Computed values

1. Cd6S3SeTe2 in P3m1, neutral Cd vacancy (site 5 of 6), 36-atom cell: PBE average outward displacement of the defect's nearest neighbors -0.031 Å, maximum displacement of a host atom from its unrelaxed position 0.319 Å
2. HfS4W in P-6m2, #187, P substitutional on S (next to 3 Hf), 25% P-doped: PBE+D3(BJ) near-Fermi-level density of states (DOS, window half-width ≈ 0.4 eV) 0.257 states/eV per atom
3. Ag, film, in (001) orientation,, thickness ≈ 12 Å, Au substituted for the outermost Ag: revPBE near-Fermi-level density of states (DOS, window half-width ≈ 0.2 eV) 0.254 states/eV per atom
4. α-OSn in P4/nmm, #129, 2D slab, 3L: LDA VBM depth below vacuum 4.3 eV; vs lab value: OSn (P4/nmm): ionisation energy 4.65 eV (film, p-type, measured in air, photoelectron spectroscopy in air)
5. tetragonal HfO2(100) surface, 7.1 Å thick film: AM05 VBM depth below vacuum 5.7 eV
6. ordered Na1.5Li0.5O in Pn-3m, #224: LDA ω_max(Γ) of the simulation cell 422.6 cm-1
7. Fe3Cu3Al2 in R-3m: SevenNet-0 (machine-learned potential) K0 133 GPa
8. HfSiV(100) surface in P4/nmm, #129, 7.2 Å thick film: PBEsol near-Fermi-level density of states (DOS, window half-width ≈ 0.2 eV) 0.927 states/eV per atom
9. Hf3O8(010) surface in Cmmm, #65, 16.8 Å thick film: PBEsol workfunction 6.8 eV
10. Ge2Ni2Sr in I4/mmm, #139: SevenNet-l3i5 (machine-learned potential) volume per atom 18 A^3/atom
11. GeNi4Pt2Si5 in Pm, #6: PBE volume per atom 13 A^3/atom
12. CoFeLi2P2 in P-4m2, #115, Cu substitutional on Li, 1 of 8 replaced: PBEsol near-Fermi-level density of states (DOS, window half-width ≈ 0.4 eV) 0.319 states/eV per atom
13. CGeSi10Sn4 in Pm, #6: PET-OMAD-S (machine-learned potential) K0 75 GPa
14. LaPb3 in P4/mmm, #123, biaxially strained by +1% in the (001) plane: LDA near-Fermi-level density of states (DOS, window half-width ≈ 0.4 eV) 0.624 states/eV per atom
15. RhZr2 in I4/mcm, #140, Pd substitutional on Rh, 1 of 8 replaced: PBEsol ΔE_sub 0.2 eV
16. C4GeSi4Sn in P3m1, #156, neutral Ge-on-Si antisite (site 2 of 4), 30-atom supercell, elemental reference states: PBE formation energy E_f 0.9 eV
17. Cl2ITl3(11-20) surface in P-6m2, #187, 6.9 Å thick film: PBE EA 3.0 eV
18. Bi-I(11-20) surface, 13.8 Å thick film: PBE+D4 surface energy 0.6 J/m2; vs lab value: Bi (phase not stated): mean surface energy 0.501 J/m² (509 to 518 K)
19. ordered Cd0.2Zn0.8S in R3m, #160: PBEsol effective mass of electrons 0.16 mₑ
20. C2MoSi(11-20) surface in P3m1, #156, 4.7 Å thick film: r2SCAN near-Fermi-level density of states (DOS, window half-width ≈ 0.2 eV) 0.407 states/eV per atom
21. MoN2Ti in P6_3/mmc, #194: LDA near-Fermi-level density of states (DOS, window half-width ≈ 0.4 eV) 0.538 states/eV per atom
22. O2Si(110) surface in I-4, #82, 6.3 Å thick film: PBE surface energy 1.6 J/m2; vs lab value: O2Si (phase not stated): mean surface energy 0.307 J/m² (silica)
23. MnP-type GePt, Ga substitutional on Ge, 1 of 16 replaced: rev-vdW-DF2 near-Fermi-level density of states (DOS, window half-width ≈ 0.4 eV) 0.260 states/eV per atom
24. ordered AlP0.5As0.5 in R3m, #160, neutral Al monovacancy (next to 1 As and 3 P), supercell of 28 atoms: PBE (remark: doubtful: the moment doesn't fit the electron count, so bands are partly filled on this k-mesh) M_tot per cell 2.788 μB, max. atomic spin moment ms 0.234 μB
25. Al7GaS2Se3Te3 in Pm, #6: r2SCAN+D3(BJ) Ga–neighbour distance averaged over the 4 closest atoms 2.530 Å, Al–neighbour distance averaged over the 4 closest atoms 2.506 Å
26. beta-SiZr(010) surface, 4.9 Å thick film: LDA workfunction 3.2 eV
27. AlInO3(11-20) surface in R3c, #161, 10.4 Å thick film: r2SCAN VBM depth below vacuum 6.8 eV
28. LaIn3 in Pm-3m, (111) surface, 5.5 Å film: SevenNet-0 (machine-learned potential) surface energy 0.5 J/m2
29. ordered NiGe0.5Si0.5(010) surface in Pmc2_1, #26, 5.6 Å thick film: r2SCAN workfunction 4.4 eV
30. Ga3In3S3SeTe2, 2D slab: PBE (remark: doubtful) EA 3.6 eV
31. Be3CdO4 in Pm, Ag substituting for Cd, 1 in 4: LDA M_tot per cell 1 μB, max. atomic spin moment ms 0.299 μB
32. Ag3Co4Cu in P-6m2, #187: PET-OMat-S (machine-learned potential) ΔHf 0.4 eV per atom